Calculated properties

Crystal & Case & Functional & Remark & Result \\
\hline
the reaction MoCp(CO)(NO)* → MoCp(CO)* + NO* on Mo(321) & - & optB88-vdW//rev-vdW-DF2 & the same calculation in rev-vdW-DF2 missed its lab check & barrier height from the adsorbed reactant to the transition state 0.46 eV \\
slab model of the antipolar orthorhombic Pbca ZrO₂ (001) surface (free-standing, 6 cation layers) & indexed on a 10.1 × 5.3 × 5.1 Å cell, at -1.5% biaxial strain, bare & r2SCAN+rVV10 & not checked against measurements; it may have no barrier to the lower form; only metastable & surface stress σs parallel to the 5.18 Å side of the cell (+ tensile, − compressive) 2.10 N/m; transverse surface stress (90° to the 5.18 Å cell axis, tensile > 0) 2.15 N/m; unsigned shear surface stress along the cell's 5.18 Å side 0.00 N/m \\
HNMe2 adsorbed on graphite(0001) & coverage 0.77 per nm², intact & r2SCAN+rVV10 & - & minimum nonbonded N(ads)···C(surf) distance 3.27 Å \\
a-Al₂O₃-coated a-InGaZn₄O₇ & O atom (bonded to 2 Al at 1.73 Å and 1 Zn at 1.94 Å; bonded to the added Zn; 3.7 Å into the amorphous Al2O3 from the interface) at Zn on Al's site (charge -1; 5.2 Å into the amorphous Al2O3 from the interface) in a stack & HSE06 ΔSCF & atoms' shifts narrowly missed their lab check; one small model of the interface & change in the same atom's O 1s binding energy on introducing the defect -1.30 eV \\
Pca2₁ HfO₂ with 6.25% Gd on cation sites, compensated by vacancies on 1.56% of O sites & (001) film at +3% biaxial strain, one quasi-random Hf30Gd2O63 cell, uniform polarization reversal with oxygen crossing the cation planes, through Pbcm & HSE06 on r2SCAN+rVV10 geometries & not checked against measurements & energy barrier for polarization reversal 207.8 meV per formula unit \\
a-HfO₂ between two Ti₃AlC(001) contacts & O atom (bonded to 1 Ti at 2.04 Å, 2 Hf at 2.12 to 2.20 Å and 1 La at 2.51 Å; bonded to the added La; 2.1 Å into the amorphous HfO2 from the electrode's outer plane) at La on Hf's site (2.7 Å into the amorphous HfO2 from the electrode's outer plane) in a stack & r²SCAN & one small model of the interface; the stack's own moments are left out & q_Bader(O) in the ground state -1.41 e; electron accumulation on the atom upon its core ionization, counted over bands within approx. 1 eV of the Fermi level -0.01 \\
amorphous multicomponent oxide with In, Ga and Zn cations in a mole ratio of 4:1:1 & In atom (bonded to 6 O; 2.42 Å from the defect) at an O vacancy with one H 4.2 Å away (charge -1; as H on metal; the missing O was bonded to 1 In and 2 Ga; the metals nearest to the vacant site are Zn at 1.7 Å, In at 1.8 Å, In at 2.3 Å, In at 2.4 Å and Ga at 3.5 Å) & r²SCAN & such values missed their lab check, which had only other elements; a learned potential made the glass; metals trap two of the electrons, and in HSE06 such forms are almost never as stable as charge +1 & C_Q(¹¹⁵In) 122 MHz; electric field gradient asymmetry parameter 0.56 \\
single Pd adatom at a close-packed step on vicinal Nb(110) & - & PBEsol & the same calculation in r2SCAN+rVV10 missed its lab check on barriers & hopping activation energy on the upper side of the step, on the terrace 0.457 eV; Ea for hopping along the step foot 0.460 eV; step-down diffusion barrier via the hopping mechanism, relative to the upper-edge site 1.033 eV; EES (hopping), descent saddle relative to terrace saddle 0.717 eV; downhill exchange barrier at the step, from the upper edge 0.797 eV; EES (exchange), descent saddle relative to terrace saddle 0.481 eV \\